DFT results

formula  method  remark  activation energy in the easiest direction minus the bulk's [eV]  activation energy in the easiest direction minus the bulk's, plus the segregation energy [eV]
Mg migration along the Σ5 (210)[001] symmetric tilt grain boundary in fcc Cu  DFT (PBEsol)  the same calculation in r2SCAN missed its lab check; may depend on the cell's width  -0.49  -1.25